Simulation summary

According to GFN1-xTB (tight binding), ordered Ge0.2Si0.8C (I-4, tetragonal) (remark: doubtful) has an electron effective mass of 0.41 m_e.

At the r²SCAN level, InSc5Al2N8 (I-4m2) shows an electron effective mass of 0.36 m_e.

According to WC, Al3PAsSb (Imm2, orthorhombic) (remark: doubtful) has an electron effective mass of 0.33 m_e.

According to GGA-PBEsol, BaPb2As2O8 (P1, triclinic) (-2% biaxial strain in the (010) plane) has an electron effective mass of 0.51 m_e.